DFT results

According to ωB97X-D3(BJ), the gas-phase silylation SiH2Cl2 + SiH2Cl2 → SiH2ClSiHCl2 + HCl has an entropy of activation at 298 K with respect to the free reactants (singlet channel, 1 bar standard state) of -154.9 J/(mol K) and a ZPVE term in the enthalpy barrier for the singlet channel with respect to infinitely separated reactants of -4.5 kJ mol⁻¹.

According to ωB97X-D3(BJ), the gas-phase reaction Hf(MeCp)2(CH3)2 + SiH3OH → Hf(OSiH3)(MeCp)(CH3)2 + MeCpH (second reactant: a molecular model of a lone silanol, in its smallest model; surface modeled: silica; MeCpH: 1-methylcyclopentadiene) has an entropy of activation at 298 K with respect to the free reactants (singlet channel, 1 bar standard state) of -171.0 J/(mol K) and a ZPVE term in the enthalpy barrier for the singlet channel with respect to infinitely separated reactants of -10.8 kJ mol⁻¹.

At the ωB97X-D3(BJ) level, the gas-phase reaction Hf(CH3)2Cp2 + SiF(OH)(OSiH3)2 → Hf(OSiF(OSiH3)2)(CH3)Cp2 + CH4 (second reactant: a molecular model of a silanol beside a fluoride; surface modeled: silica) shows an entropy of activation at 298 K with respect to the free reactants (singlet channel, 1 bar standard state) of -242.7 J/(mol K) and a ZPVE term in the enthalpy barrier for the singlet channel with respect to infinitely separated reactants of 6.2 kJ mol⁻¹.

According to ωB97X-D3(BJ), the homogeneous gas-phase protolytic reaction between SiH$_2$I$_2$ and HCl producing SiH$_2$ClI and HI has an entropy of activation at 298 K with respect to the free reactants (singlet channel, 1 bar standard state) of -133.8 J/(mol K) and a ZPVE term in the enthalpy barrier for the singlet channel with respect to infinitely separated reactants of 1.0 kJ mol⁻¹.

At the ωB97X-D3(BJ) level, the homogeneous gas-phase protolytic reaction between BBr$_3$ and HCl producing BBr$_2$Cl and HBr shows an entropy of activation at 298 K with respect to the free reactants (singlet channel, 1 bar standard state) of -135.6 J/(mol K) and a ZPVE term in the enthalpy barrier for the singlet channel with respect to infinitely separated reactants of -4.0 kJ mol⁻¹.

At the ωB97X-D3(BJ) level, the gas-phase silylation reaction Ti(CH$_3$)Cl$_3$ + Si$_2$H$_6$ → Ti(SiH$_3$)(CH$_3$)Cl$_2$ + SiH$_3$Cl shows an entropy of activation at 298 K with respect to the free reactants (singlet channel, 1 bar standard state) of -176.7 J/(mol K) and a ZPVE term in the enthalpy barrier for the singlet channel with respect to infinitely separated reactants of 9.7 kJ mol⁻¹.

At the ωB97X-D3(BJ) level, the gas-phase reaction HfCp2Cl2 + Si(OH)(CH3)(OSiH3)2 → Hf(OSi(CH3)(OSiH3)2)CpCl2 + CpH (second reactant: a molecular model of a silanol beside a methyl; surface modeled: a low-k organosilicate) shows an entropy of activation at 298 K with respect to the free reactants (singlet channel, 1 bar standard state) of -228.4 J/(mol K) and a ZPVE term in the enthalpy barrier for the singlet channel with respect to infinitely separated reactants of -8.7 kJ mol⁻¹.

At the ωB97X-D3(BJ) level, the gas-phase reaction SiCl(CH3)3 + Si(OH)(NH2)3 → Si(CH3)3(OSi(NH2)3) + HCl (second reactant: a molecular model of a silanol on nitride; surface modeled: silicon nitride) shows an entropy of activation at 298 K with respect to the free reactants (singlet channel, 1 bar standard state) of -185.9 J/(mol K) and a ZPVE term in the enthalpy barrier for the singlet channel with respect to infinitely separated reactants of 5.3 kJ mol⁻¹.

At the ωB97X-D3(BJ) level, the gas-phase reaction WF6 + C6H5OH → W(OC6H5)F5 + HF (second reactant: a molecular model of a phenolic hydroxyl; surface modeled: an oxidised carbon mask, or a resist) shows an entropy of activation at 298 K with respect to the free reactants (singlet channel, 1 bar standard state) of -168.6 J/(mol K) and a ZPVE term in the enthalpy barrier for the singlet channel with respect to infinitely separated reactants of -3.1 kJ mol⁻¹.

At the ωB97X-D3(BJ) level, the gas-phase reaction Hf(CH3O)3Cp + SiF(OH)(OSiH3)2 → Hf(OSiF(OSiH3)2)(CH3O)3 + CpH (second reactant: a molecular model of a silanol beside a fluoride; surface modeled: silica) shows an entropy of activation at 298 K with respect to the free reactants (singlet channel, 1 bar standard state) of -259.0 J/(mol K) and a ZPVE term in the enthalpy barrier for the singlet channel with respect to infinitely separated reactants of -4.2 kJ mol⁻¹.

According to ωB97X-D3(BJ), the gas-phase silylation reaction Co(CH$_2$CHCH$_2$)(CO)$_3$ + Si$_2$H$_6$ → Co(SiH$_3$)(CO)$_3$ + SiH$_3$CH$_2$CHCH$_2$ has an entropy of activation at 298 K with respect to the free reactants (singlet channel, 1 bar standard state) of -170.5 J/(mol K) and a ZPVE term in the enthalpy barrier for the singlet channel with respect to infinitely separated reactants of 7.3 kJ mol⁻¹.

According to ωB97X-D3(BJ) (ωB97X-V for some structures), the gas-phase silylation reaction MoOCl$_4$ + SiH$_2$Cl$_2$ → MoO(SiHCl$_2$)Cl$_3$ + HCl has an entropy of activation at 298 K with respect to the free reactants (singlet channel, 1 bar standard state) of -157.1 J/(mol K) and a ZPVE term in the enthalpy barrier for the singlet channel with respect to infinitely separated reactants of -5.5 kJ mol⁻¹.

At the ωB97X-D3(BJ) level, the gas-phase oxidative addition MoCp2 + SiH4 → MoH(SiH3)Cp2 (remark: spin-contaminated) shows an entropy of activation at 298 K with respect to the free reactants (singlet channel, 1 bar standard state) of -141.8 J/(mol K) and a ZPVE term in the enthalpy barrier for the singlet channel with respect to infinitely separated reactants of 4.8 kJ mol⁻¹.

At the ωB97X-D3(BJ) level, the gas-phase oxidative addition Ru(Me-amd)2(CO) + NH3 → RuH(Me-amd)2(NH2)(CO) (Me-amd: N,N'-dimethylacetamidinate) shows an entropy of activation at 298 K with respect to the free reactants (singlet channel, 1 bar standard state) of -176.9 J/(mol K) and a ZPVE term in the enthalpy barrier for the singlet channel with respect to infinitely separated reactants of 2.5 kJ mol⁻¹.

According to ωB97X-D3(BJ), the gas-phase reaction Si(CH3)3(NHSi(CH3)3) + SiH3OH → Si(CH3)3(OSiH3) + Si(CH3)3(NH2) (second reactant: a molecular model of a lone silanol, in its smallest model; surface modeled: silica) has an entropy of activation at 298 K with respect to the free reactants (singlet channel, 1 bar standard state) of -181.3 J/(mol K) and a ZPVE term in the enthalpy barrier for the singlet channel with respect to infinitely separated reactants of 8.7 kJ mol⁻¹.

According to ωB97X-D3(BJ), the gas-phase protolysis Ir(EtCp)(cod) + HCl → Ir(cod)Cl + EtCpH (EtCpH: 1-ethylcyclopentadiene, cod: 1,5-cyclooctadiene) has an entropy of activation at 298 K with respect to the free reactants (singlet channel, 1 bar standard state) of -148.4 J/(mol K) and a ZPVE term in the enthalpy barrier for the singlet channel with respect to infinitely separated reactants of 5.7 kJ mol⁻¹.